Computed values

With HSE06, we obtain for a Re<sub>Ga</sub> center in wurtzite gallium nitride (space group No. 186) (charge +3, spin 1/2, about Cs symmetry, nucleus: Re with 4 N at 1.86 to 1.88 Å, part of the defect and with the most spin) (remark: transition-metal guests' couplings missed their lab check; the orbital term is left out, and may be large) an anisotropic ¹⁸⁷Re hyperfine constant b (A∥ = a + 2b) of -198 MHz.